Simulation summary

B₂PAs (space group Pmc2₁), +1.2% biaxial strain in the (001) plane / HSE06 hybrid DFT / V/N: 12.8 A^3/atom
Sr₆ZrO₈ (space group Fm-3m) / MACE-MPA-0 (machine-learned potential) / V/N: 17.8 A^3/atom
MgRh₅ (space group R32), at 6 GPa / DFT (PBEsol) / V/N: 13.5 A^3/atom
Pb3ZnS4 (space group P4/mmm) / HSE06 hybrid DFT / V/N: 24.7 A^3/atom